Calculated properties

compound & functional & remark & result \\
\hline
Hf$_{17.2}$Al$_{10.4}$Zr$_{10.4}$Y$_{2}$O$_{32.4}$N$_{27.6}$ glass & r2SCAN+rVV10 & a learned potential made the glass & mass density (ρ) 7.187 g/cm³; E-modulus 160 GPa; avg. CN of cations 5.58; average bond distance 2.101 angstrom; formation energy per atom -2.62 eV atom⁻¹ \\
Sn$_{15.3}$Zn$_{14.9}$Si$_{8}$O$_{61.7}$ glass & r²SCAN & a learned potential made the glass & static dielectric constant ε$_{0}$ 12.0 \\
amorphous Al66B24Si10 oxide & r²SCAN & a learned potential made the glass & static dielectric constant ε$_{0}$ 7.74 \\
ITZO glass (Zn:Sn:In = 63:22:15) & r²SCAN & a learned potential made the glass & static dielectric constant ε$_{0}$ 13.3 \\